DFT results

rock-salt BiSc, -0.5% uniaxial strain parallel to [111]; PBEsol; frequency of the lowest Γ-point optical mode (negative values denote imaginary frequencies): 196.7 cm^-1